Calculated properties

Q: What does Boltzmann equation in r2SCAN give for ReAlSi (space group I4mm) (temperature: 300)?
A: The r2SCAN direction-averaged lattice thermal conductivity κ_L at 300 K is 24.1 W/(m·K), the r2SCAN BTE phonon thermal conductivity κ_ph in the direction of poorest heat conduction at 300 K is 23.01 W/(m·K), the highest-to-lowest directional ratio of lattice thermal conductivity κ_l at 300 K obtained by solving the BTE with r2SCAN force constants is 1.07, the average relative linewidth ⟨Γ/ω⟩ at 300 K from the r2SCAN phonon Boltzmann equation is 0.62 % and the ratio of coherence conductivity κ_c to total lattice thermal conductivity κ_L at 300 K (BTE with the r2SCAN functional) is 0.30 %.

Q: What does Boltzmann equation in r2SCAN give for PtSe (space group P42/mmc)?
A: The ratio of coherence conductivity κ_c to total lattice thermal conductivity κ_L at 300 K (BTE with the r2SCAN functional) is 0.20 %, the ratio of the largest to the smallest principal lattice thermal conductivity at 300 K calculated with r2SCAN is 1.1, the lattice thermal conductivity along the least conductive direction at 300 K (r2SCAN) is 34.49 W/(m·K), the mean fractional phonon linewidth ⟨Γ/ω⟩ at T = 300 K from r²SCAN is 0.3 % and the κ_l,avg (300 K, phonon BTE, r2SCAN) is 37.91 W/(m·K).

Task: estimate the HSE06 result for CoIr2SeS3 (space group R-3m).
Answer: computed minimum direct energy gap 1.40 eV

Q: What does Boltzmann equation in PET-MAD, on a structure that the potential relaxed and DFT didn't give for BaNi2Co2O8 (space group Cmcm) (temperature: 300)?
A: The κ_C/(κ_P + κ_C) at 300 K (phonon BTE, ML potential) is 3.79 %, the fractional four-phonon scattering rate Γ_4/Γ_tot of heat-carrying phonons at 300 K from the Boltzmann transport equation (BTE) using an ML interatomic potential is 3.9 %, the phonon mean free path at 50% cumulative lattice thermal conductivity at 300 K (BTE, machine-learning potential) is 27.8 nm, the κ_L along a at 300 K (MLIP, BTE) is 30.71 W/(m·K), the BTE-calculated LTC along the b axis at 300 K using a machine-learning force field (MLFF) is 27.65 W/(m·K) and the κ_L along c at 300 K (MLIP-BTE) is 4.79 W/(m·K).

Task: estimate the r2SCANh result for ZnWO3F2 (space group Pmma) (no spin).
Answer: computed minimum direct energy gap 1.44 eV and ρ_calc 5.57 g/cm^3

Q: What does r2SCAN give for Ni2O3 (space group R-3c)?
A: The net spin moment is 0.4 μB per atom.

Q: What does r2SCAN give for BaAg4Cd (space group Cmmm) (spin-orbit: if heavy)?
A: The lowest principal value of ρ_e-ph at 300 K from r2SCAN with any correction for spin-orbit interaction is 9.35 uOhm cm, the maximum-to-minimum directional resistivity ratio from r2SCAN with any spin-orbit coupling correction is 3.50, the electrical resistivity due to phonon scattering at 77 K in the Ziman approximation, using r2SCAN with any correction for spin-orbit interaction is 3.82 uOhm cm, the (1/ρ)(dρ/dT) of the phonon-limited resistivity at 300 K in r2SCAN with any SOC correction is 0.340 % per K, the electron Drude lifetime τ_D at T = 300 K from r2SCAN, with spin–orbit correction if any is 9.1 fs and the unscreened free-carrier plasma energy (r2SCAN meta-GGA, any SOC correction included) is 5.62 eV.

Task: estimate the r2SCAN result for TiGe7O16 (space group Fmmm).
Answer: computed energy gap 2.4 eV

Q: What does r2SCAN give for ScHfN2 (space group P63/mmc)?
A: The cell volume per atom is 11 A^3/atom.

Task: estimate the r2SCAN result for Mo4ReSi3 (space group I4/mcm).
Answer: bulk modulus B_0 268 GPa

Q: What does r2SCAN, of the electrons alone, at long wavelengths give for Zn8Si18O41(BO3)2 (space group C2)?
A: The Δn is 0.031 and the index of refraction is 1.548.

Task: estimate the HSE06 result for La4LuBiV6O24 (space group F222).
Answer: lattice thermal conductivity along the most conductive direction at 300 K from the Boltzmann transport equation with HSE06 2.01 W/(m·K)